Relaxed structures from a DFT study of interstitial O near the interface of amorphous HfO2 on amorphous Al2O3

They can include metastable forms and reference structures, such as a clean host or a free molecule. Learned potentials proposed many of the starting structures, and made any amorphous part.

A periodic cell (Al52Hf40O159, charge +1, net moment 1 μB), relaxed in HSE06:
251
Lattice="11 0 0 0 11 0 0 0 23.3476" pbc="T T T"
O 0.744 4.495 0.124
Hf 0.055 6.526 0.189
Hf 1.164 9.463 0.306
Hf 4.667 2.304 0.438
O 2.381 0.15 0.499
O 9.652 3.078 0.503
O 3.759 5.415 0.497
O 7.151 7.244 0.612
Hf 8.146 1.851 0.805
Hf 4.516 9.969 0.888
Hf 8.091 8.916 1.036
O 1.734 7.566 1.146
O 10.087 8.234 1.092
O 4.421 7.783 1.293
O 8.575 10.986 1.458
O 0.958 1.922 1.647
O 7.468 4.966 1.591
O 6.318 9.793 1.708
Hf 5.337 5.791 1.836
O 4.37 1.146 1.983
O 5.041 3.743 1.992
O 10.237 5.698 2.018
Hf 0.064 3.77 2.127
O 0.908 9.764 2.337
O 3.449 9.909 2.554
Hf 2.294 0.653 2.675
O 7.024 1.739 2.658
O 1.647 4.369 3.011
Hf 2.92 7.981 3
Hf 10.709 8.142 3.076
O 8.432 8.978 3.107
Hf 8.39 5.226 3.346
O 3.911 6.253 3.305
Hf 7.369 10.835 3.268
O 9.516 3.47 3.511
O 6.56 6.438 3.508
Hf 5.224 2.607 3.684
O 1.268 7.065 3.69
O 3.393 1.758 4.085
O 9.401 6.913 4.174
O 7.063 3.951 4.332
O 1.128 0.787 4.351
O 8.855 0.512 4.498
Hf 2.538 5.189 4.569
O 6.324 9.753 4.65
O 4.459 4.208 4.659
Hf 7.451 7.933 4.694
O 3.205 8.612 4.861
O 10.761 9.048 4.878
Hf 8.34 2.478 5.05
O 6.355 1.639 5.279
Hf 10.648 10.984 5.421
O 1.813 3.5 5.531
Hf 5.665 5.612 5.606
O 7.728 6.039 5.736
Hf 2.403 1.507 5.914
O 5.79 7.64 5.874
Hf 4.609 9.306 5.964
O 4.099 0.284 6.122
O 1.26 6.06 6.052
Hf 10.445 7.176 6.086
O 10.216 1.99 6.155
O 10.044 5.069 6.161
O 8.578 8.605 6.178
O 3.761 6.099 6.314
O 4.138 2.668 6.736
O 1.303 10.95 6.732
O 8.099 3.161 6.919
Hf 0.668 4.145 7.045
Hf 5.659 1.167 7.252
O 3.851 3.769 7.337
O 0.823 8.234 7.299
O 9.845 10.584 7.376
O 6.242 5.051 7.498
Hf 8.413 5.094 7.468
O 7.689 0.79 7.607
Hf 2.459 7.04 7.578
Hf 7.909 9.793 7.574
O 5.862 10.099 7.64
O 1.611 2.365 7.819
O 3.656 8.739 7.799
O 9.531 6.92 7.868
Hf 9.412 1.795 8.082
O 10.1 3.792 8.424
O 1.648 5.326 8.37
Hf 0.603 9.984 8.374
O 3.941 0.82 8.694
O 5.902 2.458 8.874
Hf 5.13 4.348 9.012
O 10.886 0.781 9.357
O 8.339 9.181 9.355
Hf 4.263 9.909 9.398
O 8.342 5.444 9.543
O 4.234 6.082 9.538
Hf 2.331 1.768 9.612
O 2.12 10.384 9.7
O 3.306 3.624 9.757
Hf 9.415 7.33 9.87
O 2.094 7.357 9.882
O 10.926 8.739 9.912
O 8.816 2.232 10
O 5.779 8.492 10.082
Hf 2.204 5.34 10.309
O 5.908 10.952 10.349
O 0.845 3.846 10.54
Hf 9.603 4.056 10.527
Hf 5.685 1.858 10.856
O 5.766 3.992 10.915
O 10.525 6.067 11.01
Hf 4.608 7.247 11.12
Hf 7.278 9.616 11.082
O 3.595 9.017 11.229
Hf 10.21 0.859 11.299
O 3.806 1.54 11.26
Hf 1.49 8.902 11.32
O 1.351 1.483 11.515
O 8.412 7.897 11.524
O 8.263 0.288 11.765
O 3.196 6.009 12.041
O 10.225 2.714 12.085
O 8.338 4.463 12.12
O 6.228 6.501 12.117
O 0.007 10.15 12.108
Al 0.923 3.204 12.2
Al 6.623 4.767 12.183
Al 2.778 1.224 12.713
O 6.503 2.071 12.706
Al 10.757 6.285 12.772
O 1.111 7.479 12.829
Al 7.566 7.362 13.03
O 6.843 9.103 13.008
O 0.679 4.796 13.093
O 2.143 10.499 13.234
Al 8.14 1.327 13.35
O 2.251 2.904 13.362
O 4.286 0.641 13.628
O 9.111 6.37 13.605
O 9.848 0.747 13.674
Al 2.714 6.637 13.652
O 6.639 4.578 13.936
O 3.592 8.201 13.944
Al 0.361 10.688 13.889
Al 8.438 4.544 14.043
Al 5.648 1.548 14.195
O 8.659 2.799 14.306
Al 3.601 10.041 14.258
O 7.035 0.469 14.539
O 4.396 5.861 14.477
Al 1.525 4.101 14.676
Al 6.838 9.705 14.686
O 6.779 7.327 14.762
O 0.87 1.213 14.908
Al 10.241 2.119 14.924
Al 4.912 7.526 15.019
O 1.958 5.854 15.082
Al 5.389 4.603 15.157
O 10.836 9.643 15.213
O 10.828 3.836 15.328
O 5.177 9.499 15.296
O 5.227 2.785 15.407
O 8.242 9.184 15.625
O 8.45 5.208 15.824
O 3.107 10.849 15.77
Al 8.224 7.316 15.917
Al 2.208 1.367 16.035
O 2.406 3.215 15.984
O 9.99 7.087 16.233
O 9.659 1.217 16.33
Al 9.331 10.424 16.359
Al 10.261 5.199 16.453
Al 0.062 8.464 16.507
O 4.299 7.332 16.671
Al 2.297 6.267 16.821
O 5.857 4.893 16.889
Al 4.347 10.321 17.006
O 1.63 7.928 17.148
Al 5.525 2.389 17.178
Al 7.639 4.673 17.342
O 5.347 0.711 17.395
O 7.26 2.861 17.359
O 0.75 5.498 17.352
O 7.353 7.169 17.487
Al 8.523 1.664 17.565
O 10.357 9.704 17.631
O 8.023 10.988 17.606
O 2.516 1.564 17.738
Al 2.549 3.401 17.776
Al 5.607 7.62 17.806
O 3.205 5.176 17.906
O 9.61 4.397 17.955
O 5.507 9.332 18.008
O 2.954 10.083 18.184
O 4.423 3.169 18.413
Al 4.915 4.982 18.459
Al 2.116 8.672 18.678
Al 6.829 10.298 18.663
O 1.181 3.535 18.943
Al 0.175 5.028 19.022
O 9.122 2.075 19.137
O 7.623 5.138 19.075
Al 2.69 0.516 19.235
O 5.319 6.587 19.17
Al 10.693 10.39 19.23
Al 7.994 7.002 19.27
O 0.863 0.642 19.529
O 9.706 6.931 19.513
O 7.604 8.897 19.484
Al 8.825 3.86 19.593
O 0.686 9.007 19.67
O 1.113 6.263 19.94
O 3.059 7.923 19.928
O 6.697 0.445 20.094
Al 1.01 2.302 20.189
O 2.76 1.989 20.283
O 5.36 4.448 20.268
Al 3.983 3.216 20.372
Al 0.008 7.57 20.43
O 9.452 10.812 20.383
Al 8.258 1.298 20.528
O 10.281 4.241 20.541
O 3.787 10.644 20.518
Al 2.691 6.308 20.751
O 7.853 3.065 20.882
Al 5.729 6.102 20.974
O 7.251 7.013 20.99
O 2.98 4.531 21.093
Al 3.976 8.893 21.125
Al 5.273 0.335 21.242
Al 7.228 8.753 21.188
O 5.074 2.263 21.408
Al 6.385 3.504 21.643
O 5.645 9.389 21.581
O 4.317 6.965 21.697
O 0.46 2.399 21.889
O 0.096 8.081 22.142
Al 9.529 10.655 22.123
O 8.459 1.029 22.312
Al 10.362 3.854 22.335
O 6.396 5.113 22.406
O 1.94 6.327 22.402
O 8.392 9.322 22.4
O 9.435 5.521 22.718
O 3.103 8.949 22.761
Al 2.498 4.548 22.864
O 0.058 10.946 22.887
O 5.144 0.431 23.014
O 2.804 2.79 23.206
Al 1.32 1.542 23.258
O 6.601 2.744 23.312
Al 7.78 5.715 23.333
Al 3.311 7.127 23.333

A periodic cell (Al52Hf40O159), relaxed in HSE06:
251
Lattice="11 0 0 0 11 0 0 0 23.3476" pbc="T T T"
Al 7.765 5.651 0.012
O 0.729 4.499 0.128
Al 3.281 7.143 0.11
Hf 0.028 6.538 0.171
Hf 4.696 2.23 0.412
Hf 1.107 9.429 0.398
O 9.703 3.042 0.486
O 7.338 7.25 0.544
O 2.327 0.123 0.647
O 3.677 5.422 0.638
Hf 8.156 1.848 0.801
Hf 8.046 8.969 1.034
O 10.094 8.322 1.06
Hf 4.462 9.961 1.056
O 1.659 7.514 1.218
O 4.331 7.875 1.409
O 8.594 0.009 1.47
O 7.669 4.78 1.546
O 0.932 1.954 1.692
O 6.313 9.849 1.746
O 4.405 1.115 2.015
O 5.052 3.632 1.956
Hf 10.985 3.784 2.066
O 10.261 5.817 2.052
Hf 4.938 5.646 2.272
O 7.01 1.747 2.547
O 0.915 9.555 2.482
Hf 2.398 0.837 2.744
O 3.42 10.03 2.78
O 1.61 4.351 2.933
Hf 10.445 8.028 3.07
O 8.405 8.937 3.121
Hf 2.57 8.245 3.195
Hf 8.309 5.194 3.321
O 3.505 6.503 3.349
O 6.536 6.377 3.39
Hf 7.346 10.878 3.362
O 9.524 3.472 3.512
Hf 5.357 2.614 3.717
O 1.005 7.027 3.979
O 3.465 1.956 4.134
O 4.493 4.577 4.22
O 9.256 6.862 4.218
O 9.051 0.474 4.352
O 1.273 0.777 4.412
O 7.032 3.862 4.358
Hf 2.409 5.178 4.46
O 6.185 9.618 4.554
Hf 7.347 7.854 4.699
O 6.629 1.287 4.943
Hf 8.463 2.398 4.998
O 10.687 8.998 4.95
O 3.058 8.649 5.071
Hf 10.742 10.957 5.419
O 1.835 3.526 5.535
O 7.686 5.965 5.738
Hf 5.739 5.391 5.798
O 5.564 7.43 5.763
Hf 2.494 1.571 5.995
Hf 4.643 9.298 5.964
O 4.151 0.322 6.067
O 10.277 1.913 6.107
O 5.311 3.089 6.136
Hf 10.859 7.192 6.051
O 10.293 5.17 6.151
O 1.641 6.063 6.208
O 8.279 8.73 6.166
O 8.262 3.232 6.804
O 1.392 10.977 6.78
O 4.153 2.866 6.972
O 4.039 5.512 7.021
Hf 0.814 4.212 7.138
Hf 5.622 1.252 7.236
Hf 8.579 5.173 7.446
O 1.069 8.203 7.396
O 9.914 10.572 7.387
O 7.724 0.893 7.531
Hf 7.928 9.888 7.62
O 5.885 10.154 7.612
O 6.498 5.082 7.726
O 1.682 2.42 7.81
O 9.643 7.06 7.765
Hf 2.734 6.956 7.859
O 3.803 8.705 7.89
Hf 9.47 1.832 8.024
O 10.175 3.804 8.383
Hf 0.679 9.961 8.379
O 1.507 5.449 8.574
O 3.949 0.846 8.682
Hf 4.902 4.302 8.671
O 5.928 2.493 8.848
O 0.023 0.84 9.343
O 8.422 9.229 9.391
Hf 4.328 9.974 9.444
O 8.551 5.524 9.502
O 4.142 6.031 9.51
Hf 2.26 1.722 9.64
O 3.217 3.6 9.717
O 2.174 10.398 9.727
Hf 9.508 7.369 9.827
O 0.046 8.735 9.938
O 8.915 2.227 9.959
O 2.288 7.392 10.068
O 5.796 8.515 10.079
O 5.955 0.017 10.35
Hf 9.643 4.069 10.509
Hf 2.177 5.283 10.454
O 0.834 3.748 10.558
Hf 5.604 1.965 10.792
O 5.668 4.062 10.774
O 10.647 6.07 10.993
Hf 4.541 7.262 11.054
Hf 7.298 9.622 11.07
O 3.742 1.521 11.244
Hf 10.215 0.868 11.273
O 3.674 9.103 11.303
Hf 1.555 8.96 11.406
O 8.448 7.879 11.487
O 1.313 1.444 11.583
O 8.288 0.3 11.744
O 8.291 4.465 12.019
Al 6.564 4.796 12.049
O 10.19 2.709 12.116
O 3.252 5.971 12.106
O 6.196 6.541 12.057
O 10.988 10.148 12.114
Al 0.892 3.158 12.238
O 6.471 2.09 12.638
Al 2.766 1.211 12.729
Al 10.793 6.291 12.76
O 1.145 7.483 12.863
Al 7.563 7.349 12.979
O 6.899 9.105 12.998
O 0.717 4.791 13.062
O 2.134 10.463 13.217
Al 8.13 1.352 13.296
O 2.257 2.897 13.365
O 4.256 0.653 13.647
O 9.125 6.33 13.55
O 9.825 0.747 13.679
Al 2.756 6.627 13.695
O 6.608 4.614 13.831
Al 0.333 10.69 13.881
Al 8.398 4.558 13.96
O 3.586 8.208 13.98
Al 5.639 1.573 14.15
O 8.635 2.822 14.27
Al 3.599 10.03 14.258
O 7.028 0.496 14.485
O 4.391 5.895 14.519
Al 1.538 4.079 14.678
O 6.791 7.313 14.736
Al 6.855 9.736 14.658
O 0.864 1.206 14.886
Al 10.215 2.122 14.901
Al 4.936 7.555 15.036
Al 5.418 4.634 15.115
O 1.948 5.829 15.094
O 10.829 9.641 15.211
O 5.238 2.833 15.341
O 10.832 3.826 15.303
O 5.201 9.515 15.274
O 8.235 9.191 15.617
O 8.425 5.205 15.782
O 3.063 10.79 15.771
Al 8.21 7.318 15.906
Al 2.195 1.33 16.036
O 2.401 3.183 15.988
O 9.98 7.083 16.206
O 9.64 1.218 16.309
Al 9.334 10.421 16.345
Al 10.231 5.179 16.424
Al 0.059 8.457 16.504
O 4.346 7.394 16.691
Al 2.235 6.235 16.832
O 5.856 4.887 16.869
Al 4.361 10.309 16.989
Al 5.502 2.422 17.116
O 5.283 0.755 17.248
O 1.626 7.91 17.154
O 7.245 2.848 17.334
Al 7.639 4.651 17.316
O 0.696 5.495 17.359
Al 8.502 1.653 17.547
O 7.367 7.171 17.492
O 10.353 9.701 17.623
O 8.018 10.975 17.598
O 2.475 1.532 17.741
Al 2.547 3.369 17.781
Al 5.631 7.644 17.837
O 9.569 4.351 17.906
O 3.186 5.174 17.884
O 5.558 9.368 18.025
O 2.985 10.058 18.196
O 4.403 3.169 18.38
Al 4.899 4.987 18.44
Al 2.144 8.647 18.688
Al 6.918 10.234 18.712
O 1.172 3.537 18.941
Al 0.147 5.036 19.036
O 9.124 2.04 19.114
O 7.616 5.114 19.051
Al 2.688 0.493 19.245
O 5.308 6.584 19.174
Al 10.702 10.372 19.227
Al 8.023 6.949 19.268
O 9.752 6.824 19.485
O 7.7 8.851 19.5
O 0.866 0.621 19.551
Al 8.808 3.821 19.559
O 0.681 8.971 19.64
O 1.135 6.223 19.977
O 3.05 7.906 19.975
O 6.704 0.408 20.094
Al 1.007 2.296 20.188
O 5.331 4.435 20.248
O 2.758 1.991 20.259
Al 3.973 3.21 20.386
Al 0.024 7.538 20.42
O 9.466 10.796 20.378
Al 8.261 1.277 20.517
O 10.264 4.19 20.516
O 3.743 10.624 20.554
O 7.821 3.03 20.823
Al 2.7 6.298 20.823
Al 5.721 6.085 20.994
O 7.255 6.978 20.959
Al 5.262 0.271 21.246
O 2.989 4.513 21.167
Al 7.247 8.707 21.199
Al 3.946 8.873 21.192
O 5.061 2.222 21.398
O 5.65 9.352 21.498
Al 6.377 3.474 21.617
O 4.312 6.944 21.761
O 0.486 2.392 21.899
O 0.074 8.072 22.123
Al 9.543 10.655 22.123
O 8.497 1.044 22.292
Al 10.37 3.845 22.316
O 6.419 5.071 22.366
O 8.376 9.357 22.39
O 1.941 6.332 22.455
O 9.444 5.472 22.707
O 3.044 8.944 22.82
Al 2.493 4.536 22.93
O 0.068 10.942 22.916
O 5.065 0.332 23.02
Al 1.291 1.514 23.306
O 6.601 2.679 23.254
O 2.81 2.761 23.266

A periodic cell (Al52Hf40O159), relaxed in HSE06:
251
Lattice="11 0 0 0 11 0 0 0 23.3476" pbc="T T T"
Al 7.718 5.721 0.006
Al 3.296 7.167 0.105
O 0.732 4.516 0.153
Hf 0.017 6.55 0.197
Hf 4.703 2.214 0.376
Hf 1.154 9.451 0.357
O 9.661 3.09 0.523
O 7.294 7.346 0.462
O 2.372 0.143 0.623
O 3.715 5.452 0.658
Hf 8.17 1.832 0.779
O 10.114 8.328 1.091
Hf 8.085 8.998 1.051
Hf 4.498 10.02 1.081
O 1.668 7.546 1.186
O 4.275 7.973 1.418
O 8.646 0.014 1.474
O 7.402 5 1.615
O 0.947 1.956 1.687
O 6.343 9.878 1.783
O 5.054 3.56 1.912
O 4.406 1.1 1.986
O 10.171 5.747 2.037
Hf 0.04 3.799 2.115
Hf 5.064 5.533 2.245
O 0.993 9.659 2.437
O 7.028 1.747 2.528
Hf 2.388 0.801 2.753
O 3.488 10.058 2.845
O 1.612 4.401 3.021
Hf 2.699 8.211 3.111
Hf 10.558 8.156 3.104
O 8.423 8.969 3.143
Hf 8.352 5.241 3.328
O 3.643 6.487 3.351
Hf 7.392 10.91 3.375
O 9.529 3.504 3.516
O 6.518 6.412 3.552
Hf 5.358 2.589 3.711
O 1.1 7.088 3.796
O 3.474 1.931 4.127
O 4.568 4.515 4.13
O 9.329 6.91 4.228
O 7.074 3.882 4.332
O 9.078 0.541 4.377
O 1.265 0.846 4.438
Hf 2.446 5.319 4.541
Hf 7.384 7.904 4.731
O 6.292 9.687 4.655
O 6.653 1.322 4.945
O 10.726 9.08 4.927
Hf 8.461 2.458 5.019
O 3.095 8.569 5.06
Hf 10.756 0.017 5.448
O 1.874 3.583 5.557
Hf 5.676 5.487 5.681
O 7.683 6 5.773
O 5.683 7.559 5.876
Hf 2.502 1.627 6.007
Hf 4.625 9.318 5.968
O 4.161 0.364 6.081
O 5.321 3.086 6.126
O 1.294 6.105 6.106
Hf 10.495 7.216 6.094
O 10.283 2.011 6.163
O 10.07 5.115 6.163
O 8.507 8.618 6.207
O 3.766 5.812 6.429
O 1.391 0.014 6.808
O 8.146 3.179 6.874
O 4.2 2.959 7.035
Hf 0.674 4.193 7.052
Hf 5.634 1.269 7.231
O 0.89 8.24 7.338
O 9.883 10.607 7.386
O 7.704 0.837 7.548
Hf 8.425 5.112 7.489
O 6.283 5.102 7.636
Hf 2.551 7.016 7.609
Hf 7.907 9.841 7.587
O 5.866 10.139 7.629
O 1.639 2.442 7.812
O 3.704 8.729 7.833
O 9.549 6.963 7.862
Hf 9.427 1.814 8.064
O 10.099 3.804 8.419
O 1.544 5.405 8.426
Hf 0.636 9.976 8.381
O 3.928 0.842 8.67
Hf 4.974 4.194 8.84
O 5.982 2.415 8.934
O 10.983 0.836 9.356
O 4.153 5.991 9.409
O 8.38 9.239 9.373
Hf 4.282 9.949 9.401
Hf 2.246 1.711 9.61
O 8.412 5.484 9.551
O 3.203 3.582 9.677
O 2.143 10.397 9.722
Hf 9.443 7.35 9.87
O 10.991 8.723 9.931
O 8.876 2.206 9.993
O 2.236 7.377 9.976
O 5.778 8.494 10.035
Hf 2.182 5.308 10.323
O 5.881 10.963 10.39
Hf 9.606 4.068 10.521
O 0.815 3.819 10.554
O 5.655 4.017 10.822
Hf 5.631 1.879 10.88
O 10.561 6.07 11.007
Hf 4.525 7.227 10.966
Hf 7.26 9.614 11.073
O 3.741 1.541 11.248
Hf 10.192 0.877 11.294
O 3.639 9.049 11.255
Hf 1.524 8.932 11.372
O 8.39 7.885 11.502
O 1.306 1.475 11.558
O 8.241 0.3 11.757
O 3.213 5.974 12.041
O 6.158 6.526 12.042
O 10.191 2.726 12.11
O 8.267 4.448 12.053
Al 6.549 4.792 12.084
O 10.979 10.15 12.102
Al 0.892 3.199 12.22
Al 2.747 1.227 12.723
O 6.461 2.087 12.708
Al 10.759 6.288 12.772
O 1.117 7.476 12.837
Al 7.51 7.347 12.992
O 6.848 9.105 13
O 0.666 4.794 13.097
O 2.122 10.476 13.203
Al 8.111 1.337 13.332
O 2.239 2.912 13.364
O 9.086 6.343 13.56
O 4.241 0.655 13.65
O 9.82 0.75 13.663
Al 2.737 6.618 13.656
O 6.596 4.623 13.859
Al 0.331 10.687 13.873
Al 8.385 4.553 13.978
O 3.546 8.207 13.981
Al 5.618 1.551 14.21
O 8.627 2.815 14.285
Al 3.569 10.03 14.256
O 7.017 0.476 14.52
O 4.371 5.893 14.492
Al 1.516 4.083 14.683
O 6.76 7.32 14.742
Al 6.831 9.713 14.671
O 0.853 1.204 14.886
Al 10.213 2.121 14.904
Al 4.897 7.555 15.029
Al 5.39 4.639 15.125
O 1.941 5.834 15.084
O 10.819 9.635 15.198
O 10.819 3.819 15.326
O 5.171 9.508 15.277
O 5.214 2.843 15.357
O 8.227 9.178 15.612
O 8.417 5.209 15.79
O 3.038 10.786 15.772
Al 8.205 7.304 15.898
Al 2.182 1.332 16.041
O 2.383 3.185 15.991
O 9.978 7.08 16.202
O 9.625 1.207 16.3
Al 9.322 10.412 16.341
Al 10.229 5.18 16.436
Al 0.058 8.455 16.494
O 4.333 7.381 16.69
Al 2.234 6.239 16.824
O 5.845 4.889 16.874
Al 4.349 10.307 16.984
Al 5.488 2.429 17.126
O 1.623 7.914 17.149
O 5.264 0.761 17.2
O 7.235 2.845 17.337
Al 7.629 4.65 17.32
O 0.697 5.499 17.364
Al 8.493 1.646 17.544
O 7.364 7.172 17.49
O 10.356 9.702 17.614
O 8.013 10.965 17.598
O 2.461 1.537 17.747
Al 2.528 3.375 17.785
Al 5.627 7.642 17.829
O 9.566 4.357 17.914
O 3.18 5.173 17.88
O 5.563 9.37 18.02
O 2.98 10.063 18.199
O 4.391 3.167 18.388
Al 4.888 4.989 18.444
Al 2.141 8.647 18.684
Al 6.935 10.209 18.723
O 1.159 3.546 18.954
Al 0.137 5.051 19.046
O 9.131 2.044 19.103
O 7.611 5.115 19.052
O 5.304 6.588 19.172
Al 10.707 10.375 19.216
Al 2.683 0.501 19.251
Al 8.028 6.945 19.265
O 9.761 6.809 19.473
O 7.719 8.838 19.515
O 0.864 0.625 19.563
Al 8.809 3.825 19.561
O 0.678 8.971 19.64
O 1.138 6.228 19.985
O 3.054 7.908 19.965
O 6.713 0.413 20.075
Al 0.997 2.306 20.204
O 5.33 4.438 20.242
O 2.748 1.999 20.272
Al 3.968 3.216 20.392
Al 0.02 7.536 20.421
O 9.465 10.796 20.358
Al 8.267 1.279 20.501
O 10.249 4.205 20.538
O 3.755 10.638 20.544
O 7.81 3.025 20.806
Al 2.701 6.307 20.83
Al 5.718 6.09 20.984
O 7.266 6.965 20.959
Al 5.284 0.262 21.226
O 2.998 4.525 21.176
Al 7.267 8.691 21.225
Al 3.956 8.88 21.174
O 5.062 2.226 21.398
O 5.665 9.351 21.458
Al 6.38 3.482 21.613
O 4.319 6.957 21.759
O 0.476 2.414 21.918
O 0.057 8.057 22.123
Al 9.569 10.662 22.101
O 8.525 1.054 22.273
Al 10.352 3.866 22.348
O 6.402 5.08 22.361
O 8.399 9.379 22.394
O 1.951 6.335 22.466
O 9.409 5.494 22.739
O 3.043 8.96 22.777
Al 2.507 4.562 22.947
O 0.097 10.951 22.885
O 5.135 0.325 23.002
O 6.62 2.697 23.249
Al 1.317 1.539 23.304
O 2.818 2.784 23.259
